vdW-DF predicts that 1T-RhTe2 (space group P-3m1) (remark: doubtful: it relaxed to a cell whose proportions differ from the given one's by over 8%) has a lowest zone-center optical phonon frequency (negative if imaginary) of 105.9 cm-1. rVV10 gives YSnPI2 (space group P-6m2) (at 6 GPa) a calculated band gap of 0.0 eV. HSE06@PBE predicts that GeSi7C8 (space group P3m1) (+0.75% uniaxial strain along [0001]) has a calculated band gap of 2.9 eV. GGA-PBEsol gives monoclinic Al₂As₃GaInP (space group Pm) ((001) plane strained biaxially by +1.5%) an atomic volume of 24 Å³/atom. SevenNet-l3i5 (machine-learned potential) predicts that cubic intermetallic TiMo (space group Pm3̄m) has an E_f of -0.3 eV/atom. r²SCAN gives hexagonal hafnium dioxide (space group P6₄22) (under 4 GPa pressure) a calculated band gap of 5.0 eV. In the lab, HfO2 (phase not stated) at ambient pressure shows a band gap of 5.8 eV (approximate value). MACE-MPA-0 (machine-learned potential) predicts that rhombohedral intermetallic CoCu₃Al₃ (space group R3m) ((0001) plane strained biaxially by +2.4%) has a strain energy of 8.845 meV per atom and an average in-plane normal stress (+ tensile, − compressive) of 4.296 GPa. r²SCAN gives LaCu2Si2 (space group I4/mmm) (remark: without LO-TO splitting) a highest optical phonon frequency at Γ of 367 cm-1.